Simulation summary

| crystal | space group | case | theory | remark | result |
|---|---|---|---|---|---|
| OSrTeZn | P63mc, no. 186 | - | r²SCAN+D4 | - | volume 23.2 A^3/atom |
| Ga2In2N5Sc | R3m, no. 160 | neutral F at an interstitial site, supercell size: 30 atoms, reference: pure elements | r²SCAN | - | energy of formation -0.47 eV |
| scheelite-type scandium vanadate | - | vanadium-site Ni, 1/4 substitution | SCAN+rVV10 | - | total spin magnetic moment of the cell 3 μ_B; maximum local spin moment 1.393 μ_B |
| Ta4NbV3C4 | P3m1 | neutral Ta vacancy (site 3 of 4), 48-atom cell, from the pure elements | vdW-DF2 | doubtful: it includes the strain energy of another functional's geometry | energy of formation 3.57 eV |
| MoP | P3m1 | Re substituting for Mo, 1 in 18 | r²SCAN | - | unit-cell parameter a 3.235 Å; lattice parameter c 3.174 Å; average distance from the impurity site to the 6 nearest atoms 2.445 Å; per-atom volume change ΔV/V_0 -0.231 % |
| Hf5PtZn4 | P4/mmm, no. 123 | - | r²SCAN+D3(BJ)-ATM+SOC | - | density of electronic states g(E) within roughly 0.2 eV on either side of the Fermi level 0.495 states/eV per atom |
| CoInNiSb (001) surface | P21, no. 4 | 15.3-Å-thick slab | vdW-DF2 | doubtful: it includes the strain energy of another functional's geometry | γ_surf -0.40 J/m2 |
| Al4GaPt (110) surface | I41/amd, no. 141 | 4.2-Å-thick slab | PBEsol | - | γ_surf 1.28 J/m2 |
| AuBr4Cl2Cs2Cu (100) surface | I4/mmm, no. 139 | 14.9-Å-thick slab | PBEsol | - | γ_surf 0.13 J/m2 |
| Nb2AuC | R3m | (11-20) surface, 6.2 Å film | BLYP | doubtful: it includes the strain energy of another functional's geometry | γ_surf 1.85 J/m2 |
| B2 PdCu | Pm-3m | Mg substituting for Cu, 1 in 16 | r²SCAN+SOC | - | substitution energy E_sub -1.60 eV |
| HfInNTi (10-10) surface | P-3m1, no. 164 | 8.2-Å-thick slab | r²SCAN | - | E_vac − E_F 3.86 eV |
| Ga6InSb7 | R3m, no. 160 | neutral In antisite on the Sb site (site 3 of 7), supercell size: 42 atoms, reference: pure elements | LDA | doubtful: it includes the strain energy of another functional's geometry | energy of formation 1.22 eV |
| InSr2 | P31m, no. 157 | In-site Ag (6-fold site), 1/9 substitution | OFR2 | - | density of electronic states g(E) within roughly 0.4 eV on either side of the Fermi level 0.932 states/eV per atom |
| CdZn5S4Se2 | Pm | Bi substituting for Se (site 1 of 2), 1 in 4 | WC | doubtful | total spin magnetic moment of the cell 0.111 μ_B; maximum local spin moment 0.019 μ_B |
| O3SrTc (001) surface | C2/m, no. 12 | 12.3-Å-thick slab | r²SCAN | - | average nearest-neighbor distance 1.989 Å; slab thickness d between the centres of the outermost atoms 10.70 Å; minimum nearest-neighbour distance 1.749 Å |
| AgCu2Pt (110) surface | P4/mmm, no. 123 | 3.9-Å-thick slab | r²SCAN+SOC | doubtful | E_vac − E_F 4.99 eV |
| titanium disilicide | P3212, no. 153 | Ti-site Mn, 1/9 substitution | PBEsol | - | density of electronic states g(E) within roughly 0.4 eV on either side of the Fermi level 0.391 states/eV per atom |
| GaIn3S4Te2 | Cm, no. 8 | neutral In vacancy defect (site 3 of 3), supercell size: 30 atoms, reference: pure elements | PBEsol | - | energy of formation 1.74 eV |
| BaIn9Rh2 | P6/mmm, no. 191 | Rh-site Ag, 1/4 substitution | PBEsol | - | substitution energy E_sub 1.87 eV |
| B3Ru2 | P63/mmc, no. 194 | Ru-site Hf, 1/16 substitution | r²SCAN+rVV10 | - | density of electronic states g(E) within roughly 0.4 eV on either side of the Fermi level 0.223 states/eV per atom |
| Ca2GeSe4Sn | P2/m, no. 10 | neutral Li at an interstitial site, supercell size: 32 atoms, reference: pure elements | BEEF-vdW | doubtful: it includes the strain energy of another functional's geometry | energy of formation 0.40 eV |
| Ni2Si2Zr | I4/mmm, no. 139 | Ni-site Pb, 1/10 substitution | PBEsol | - | density of electronic states g(E) within roughly 0.4 eV on either side of the Fermi level 0.455 states/eV per atom |
| Al5CuIrNi3 (110) surface | P4mm, no. 99 | 4.1-Å-thick slab | PBEsol | - | γ_surf 1.81 J/m2 |
| L11 CuPt | R-3m, no. 166 | Pt-site Ag, 1/16 substitution | PBEsol | - | substitution energy E_sub 0.71 eV |
| Cl5F3H4Na4 | Cm, no. 8 | - | HSE06 | - | mass per unit volume 1.868 g/cc; average nearest-neighbor distance 1.652 Å; unit-cell parameter a 10.82 Å; length of lattice vector b 8.046 Å; lattice parameter c 8.542 Å; conventional unit-cell parameter β 127.9 deg |
| RhTa | P4/nmm, no. 129 | - | r²SCAN | - | unit-cell parameter a 3.261 Å; lattice parameter c 6.026 Å |
| AlCu2Te4Zn | I-42m, no. 121 | Te-site Cl, 1/16 substitution | HSE06 | - | substitution energy E_sub -1.22 eV |
| Hf2Te6Ti | C2/m, no. 12 | - | rVV10 | without LO-TO splitting | highest phonon wavenumber at q = 0 (without LO–TO splitting) 220 cm^-1 |
| N2Pd9Te16 | P1, no. 1 | middle pair | r²SCAN | - | d_min(N–N) 4.033 Å |
| Pb2Pt (100) surface | I4/mcm, no. 140 | 7.0-Å-thick slab | rev-vdW-DF2 | doubtful | density of electronic states g(E) within roughly 0.2 eV on either side of the Fermi level 0.406 states/eV per atom |
| Hf4PSi (101) surface | P4/mcc, no. 124 | 8.1-Å-thick slab | HSE06 | - | density of electronic states g(E) within roughly 0.2 eV on either side of the Fermi level 0.478 states/eV per atom |